Calculations on the MoCl5 + H → MoCl4 + HCl reaction with all species adsorbed on Mo(321) with rev-vdW-DF2 (remark: this method puts whole depositions too far uphill) yield a reaction energy for separately adsorbed reactants and products of 1.61 eV.